DFT results

We ran PBEsol on Ca<sub>2</sub>AuP in Fm-3m and found that its atomic volume is 22 A^3/atom.
When AsNbO4 in Cmc21 is calculated with r2SCAN (remark: doubtful), the hole effective mass m<sub>h</sub>* harmonically averaged over directions is 2.366 m_0.
We ran WC on ordered Cs<sub>0.5</sub>Na<sub>0.5</sub>MgSb<sub>0.25</sub>As<sub>0.75</sub> in I4mm (-2.4% biaxial strain parallel to (001)) and found that its calculated E<sub>gap</sub> is 0.9 eV.
When MgTaIr<sub>2</sub> in Pmmm is calculated with LDA, the atomic volume is 15 A^3/atom.